Calculated properties

triclinic Ag1 Au1 Cs1 Rb1 S1 Se1 in #1 | HSE06 (remark: doubtful: the cells may differ in a second way, such as a distortion that only some of them made, so their differences needn't come from the stated change) | formation energy referenced to the Amm2 phases of CsRbAg2SSe and CsRbAu2SSe: -11.56 meV atom⁻¹